Simulation summary

hydroxylated m-HfO2(-111) with 2.3 terminal OH, 2.3 bridging OH and 2.3 H2O per nm², surface O atom (bonded to 3 Hf; 2.2 Å below the surface's top heavy atom; one of 6 alike) by r2SCAN ΔSCF on r2SCAN+rVV10 geometries (remark: its lab check passed, but had no case like this) => E_B(O 1s) (E_vac = 0, calibrated to one experimental line) 534.28 eV, O 1s chemical shift referenced to the substrate's own O 1s line -0.46 eV, initial-state component of the O 1s binding energy shift with respect to the substrate line -0.58 eV, final-state contribution to the O 1s core-level shift relative to the substrate peak 0.12 eV
a (111) superlattice of perovskite SrTiO3 and BaTiO3, 1 and 3 cation planes in turn, stress-free, space group R3m by r2SCAN+rVV10 (remark: not checked against measurements) => Ba-site ECoN 11.9, maximum atomic displacement of Ba relative to its ideal position 0.09 Å, average distance from Ti to its bonded neighbors 1.956 Å, smallest nearest-neighbor distance around Ti 1.880 Å, Ti-site ECoN 5.4, maximum atomic displacement of Ti relative to its ideal position 0.18 Å
reaction Rh(Cp)* + H* → Rh* + CpH* on Al/Rh-terminated RhAl(110) by harmonic transition-state theory on RPBE//rev-vdW-DF2 (remark: the saddle has no imaginary mode on a rigid slab; the saddle is only one stage's, and another may be higher; DFT didn't follow the whole path) => log10(k_f/s⁻¹) at 200 °C, per site at unit coverages -8.2, log10(k_f/s⁻¹) at 300 °C, per site at unit coverages -4.4, log10(k_f/s⁻¹) at 400 °C, per site at unit coverages -1.8, lg(k_rev/s⁻¹) at 300 °C, site-normalised, unit coverages 7.3
aluminum arsenide in F-43m, (111) extrinsic stacking fault by DFT-r2SCAN => normal displacement across the fault (positive for expansion) 0.022 Å, −eΔφ across the fault, going toward the cation face (φ = electrostatic potential) 0.049 eV
gas-phase dissociation SbH2(NMe2) → SbH2 + NMe2 by CCSD(T)//ωB97X-D3(BJ) (remark: not checked against measurements) => bond cleavage energy at 0 K 2.07 eV
gas-phase reaction Al(CH3)Br2 → AlBr2 + CH3 by a collision-limit estimate on ωB97M-V//PBE0-D3(BJ) with Lindemann falloff (remark: not checked against measurements) => lg(k_upper / s⁻¹) at 300 °C, 100 Pa of N2 -14.2
amorphous Ga-Zn mixed oxide with a molar Ga-to-Zn ratio of 5:1, Zn atom (bonded to 4 O; 3.28 Å from the defect) at interstitial H (charge -1; as H on metal; nearest metals Ga at 1.5 Å, Ga at 2.0 Å, Ga at 3.2 Å, Zn at 3.3 Å and Ga at 3.6 Å) by LAK on r2SCAN geometries (remark: such values missed their lab check; a learned potential made the glass; usually not the lowest form at this charge; includes a lasting rearrangement of the glass) => C_Q(⁶⁷Zn) -13.9 MHz
hydroxylated monoclinic ZrO2(-111), with 4.5 bridging OH per nm², carrying the product of MoCl5 → MoCl4* + Cl*, H2 adsorbed, 1.33 nm² cell by r2SCAN+rVV10 (remark: the precursor's own reaction is doubtful; the reference surface relaxed to a lower form) => Δμ per cell on adsorption (positive for positive end outward) 0.02 e Å, ZPE correction to the adsorption energy 0.07 eV, harmonic adsorption entropy at 250 °C and 1 bar -84 J/(mol K)
gas-phase EI fragmentation pathway TaOI2 + e⁻ → TaOI + I⁺ + 2e⁻ by CCSD(T)//ωB97X-D3(BJ) (remark: not checked against measurements; includes a large, rough spin-orbit shift; a ground state's spin is unsure) => 0 K thermochemical threshold energy 14.05 eV
4H-silicon carbide in P63mc, C self-interstitial (C(i)), total spin moment of 0 μB in the +2 charge state and 1 μB in the +1 charge state by DD-r2SCAN (remark: such values missed their lab check) => photon energy of vertical emission on electron capture at charge +2, if radiative 1.91 eV, vertical photoionisation energy for electron release from charge state +1 2.97 eV, E_em for hole capture at q = +1 (vertical, if radiative) 0.53 eV, Franck-Condon photoionization energy for hole release from charge +2 1.59 eV
tetragonal (P42/nmc) Hf0.5Zr0.5O2 with Al on 12.5% of the cation sites and compensating vacancies on 3.12% of the O sites, clamped to the polar phase's (001) plane at +2% biaxial strain, in its own lowest orientation, one quasi-random Hf14Zr14Al4O62 cell by DFT-PBEsol (remark: not checked against measurements; the tetragonal cell is distorted, and is tetragonal only on average) => pseudocubic lattice parameter, shortest axis 4.993 Å, length of the middle pseudocubic axis 5.095 Å, longest pseudocubic lattice parameter 5.322 Å
gaseous ZrCl3(dmp), name: trichloro(3-dimethylaminopropyl)zirconium by binary-encounter-Bethe (BEB) theory on Hartree-Fock orbitals with an ωB97M-V threshold (remark: not checked against measurements; Hartree-Fock's electronic state may differ from DFT's) => total electron impact ionisation cross-section at 70 eV 27.3 Å², total electron impact ionisation cross-section at 100 eV 26.6 Å², total electron impact ionisation cross-section at 200 eV 21.1 Å², total electron impact ionisation cross-section at 500 eV 12.3 Å², total electron impact ionisation cross-section at 1000 eV 7.46 Å²
gaseous SnH3(SiMe3)⁺, doublet, cation of: trihydrido(trimethylsilyl)tin by ωB97X-D3(BJ) => zero point energy (ZPE) 3.567 eV
bare Co(0001) slab, Mo atom (in Cl3MoO; bonded to O and 3 Cl, and to Co of the surface) of the adsorbed product of the step MoOCl4 → MoOCl3* + Cl*, at a coverage of 1.19/nm² by r2SCAN ΔSCF on r2SCAN+rVV10 geometries (remark: not checked against measurements; the product may have lower forms; about the mean of a spin-split line; less sure for a transition metal in a compound) => Mo 3d5/2 binding energy shift vs. gaseous MoOCl4 (reference Mo bonded to O and 4 Cl) after adding the work function of the surface without the adsorbate -6.52 eV, initial-state part of the Mo 3d5/2 shift (relative to Mo bonded to O and 4 Cl in gaseous MoOCl4, after adding the adsorbate-free surface's work function) -3.17 eV, final-state (screening) part of the Mo 3d5/2 shift (relative to Mo bonded to O and 4 Cl in gaseous MoOCl4, after adding the adsorbate-free surface's work function) -3.35 eV
the reaction SiHCl2* → SiHCl* + Cl* on Mo/Si-terminated tetragonal MoSi2(110) by optB88-vdW//rev-vdW-DF2 (remark: the same calculation in rev-vdW-DF2 missed its lab check) => forward activation barrier from the adsorbed reactant 0.09 eV
CHC on Co/Si-terminated CoSi2(110) by rev-vdW-DF2 => total net Bader charge summed over the adsorbate atoms -1.50 e, change in work function due to adsorption of one adsorbate per 1.21 nm² -0.20 eV, highest harmonic wavenumber of the adsorbate 3021 cm-1
the second transition state in the aqueous cleavage of the Si-O bond of SiF2-O in the ring SiF2O(SiH2O)3 (a cluster model of SiO2) by F⁻, 3 further explicit waters, etchant at 1 mol/L, associative path; at this point: Si-O forms by ωB97M-V/SMD//B3LYP-D4 => Si–O(leaving group) Wiberg bond index 0.62, IAO net charge q(Si) of the central atom 1.97 e, IAO-derived partial atomic charge on the O being displaced -1.00 e, Wiberg bond index (WBI) for the incipient Si–O bond 0.07
the reaction TaI4* → TaI3* + I* on Al-terminated Al3Ta(110) by optB88-vdW//rev-vdW-DF2 (remark: the same calculation in rev-vdW-DF2 missed its lab check) => forward activation barrier from the adsorbed reactant 0.13 eV
HZO in Pc, F substituting for O (F(O)), polar orthorhombic phase, Hf and Zr in alternate (001) planes, charge 0, spin 1/2, on the O site with 1 Hf and 2 Zr at a mean 2.11 Å, about C1 symmetry, nucleus: Zr with 7 O at 2.07 to 2.22 Å, 3.33 Å from the atom with the most spin by DD-PBE0 on HSE06 geometries => atomic spin population (Voronoi partitioning) 0.097 electrons
InGaZnO4 (amorphous), O atom (bonded to 2 Ga and 2 Zn; 3.48 Å from the defect) at an O vacancy holding one H (charge +1; as H on metal; the missing O was bonded to 2 In, 1 Ga and 1 Zn; nearest metals Ga at 2.0 Å, In at 2.3 Å, Zn at 2.3 Å, In at 2.4 Å and Zn at 3.3 Å) by HSE06 on r2SCAN geometries (remark: such values missed their lab check; a learned potential made the glass) => nuclear quadrupole coupling constant C_Q of ¹⁷O 4.51 MHz
adsorbate-free Mo(110) surface, ordered monolayer of the carboxylic acid C5H10O2 (R-COOH → RCOO* + ½ H2, R = butyl), coverage 4.09 molecules nm⁻², 2 per surface cell by BEEF-vdW on rev-vdW-DF2 geometries (remark: not checked against measurements; a carboxylate has bent over, and binds through its carbon too) => monolayer formation energy per molecule from the uncoated substrate and the vapor (negative values favorable) -1.93 eV
SiGe (F-43m) with P replacing 1.56% of the Ge atoms (3.7×10²⁰ cm⁻³), ordered alloy, neutral dopants in a periodic supercell, undoped r2SCAN lattice parameters, without SOC by LAK on r2SCAN geometries (remark: the same calculation in HSE06 missed its lab check) => computed E_g(doped) − E_g(undoped), taken between host-like band edges -0.020 eV
Zr adatom on Al-terminated L12 Al3Zr(110), ideal bulk truncation, energetically most favorable termination by RPBE (remark: not checked against measurements) => effective formation energy at 300 °C relative to the stoichiometric bulk crystal 0.84 eV
Si2H6 on Ir(111) with 7.8 preadsorbed Si atoms per nm², in-plane cell area 1.03 nm² by rev-vdW-DF2 => max. Si-H bond length (adsorbate) 1.50 Å, internal Si-Si bond length of the adsorbate 2.35 Å
tricarbonyl(2,3-dimethylbutadiene)ruthenium adsorbed on amorphous Si2N2O with 1.7 NH2, 3.4 OH and 3.4 NH per nm², adsorbed without dissociation, 0.85/nm² by RPBE-D3//r2SCAN+rVV10 (remark: not checked against measurements; one small patch, and a learned potential made the glass; the surface is metastable, as it has a lower form) => E_ad (negative values indicate attraction to the surface) -0.76 eV
gas-phase dissociative electron attachment e⁻ + MoMeCl5 → MoCl5 + CH3⁻ by r2SCAN-D4//ωB97X-D3(BJ) (remark: not checked against measurements) => 0 K thermochemical threshold energy 0.57 eV
MgO in Fm-3m, vacancy of Mg, in its lowest form at each charge by DFT-HSE06 (remark: the supercell may bias an open shell's anisotropy; not checked against measurements) => hydrostatic strain-induced shift in formation energy for charge state q = 0 at ΔV/V = -1.5% 33 meV, hydrostatic strain-induced shift in formation energy for charge state q = 0 at ΔV/V = +1.5% -40 meV, change in defect formation energy at -2% biaxial strain in the (001) plane, most favorable orientation, charge state 0 -7 meV, change in defect formation energy at +2% biaxial strain in the (001) plane, most favorable orientation, charge state 0 -148 meV, formation energy at -1% strain under [110] uniaxial stress relative to the unstrained crystal, charge state 0, energetically most favourable orientation -4 meV, formation energy at +1% strain under [110] uniaxial stress relative to the unstrained crystal, charge state 0, energetically most favourable orientation -36 meV
silanol-terminated SiO2 (α-cristobalite, (101) face) with 4.9 single ≡Si–OH sites per nm², C atom (in a molecule with no bond to the surface; bonded to 2 O and C) of intact adsorbed CF3COOH, at a coverage of 0.61/nm² by PBEsol ΔSCF on r2SCAN+rVV10 geometries (remark: not checked against measurements; less sure, as electrons probably drifted into a level that the hole pulls down) => chemical shift ΔE_b of the carbon 1s binding energy relative to carbon bonded to 2 oxygen atoms and to carbon in CF3COOH vapour -0.60 eV
ruthenium metal in P63/mmc, exchange of a solute Sn atom with a neighboring Ru vacancy, migration path of 2.7 Å, initial-to-final site vector (1, 1, 0) in crystal coordinates by RPBE (remark: not checked against measurements) => saddle-point energy relative to the initial state 0.83 eV
adsorbate-free Cu(111) surface, ordered monolayer of the phosphonic acid C12H27O3P (R-PO(OH)2 → RPO3H* + ½ H2, R = dodecyl), coverage 4.55 molecules nm⁻², 1 per surface cell by r2SCAN+rVV10 on rev-vdW-DF2 geometries (remark: not checked against measurements) => monolayer formation energy per molecule from the uncoated substrate and the vapor (negative values favorable) -2.55 eV, Φ_bare 4.94 eV
an isolated pair of neutral Ga and In atoms, lowest electronic state found, relative to the separate atoms by scalar-relativistic LDA (remark: not checked against measurements) => E_int at R = 1.3 Å 41.44 eV, E_int at R = 1.4 Å 26.24 eV, E_int at R = 1.5 Å 16.50 eV, E_int at R = 1.6 Å 10.15 eV, E_int at R = 1.8 Å 3.152 eV, E_int at R = 2 Å 0.051 eV
gas-phase dissociative electron attachment e⁻ + TiCl4(SMe2) → TiCl3(SMe2) + Cl⁻ by B2GP-PLYP-D3(BJ)//ωB97X-D3(BJ) (remark: not checked against measurements) => 0 K thermochemical threshold energy -0.07 eV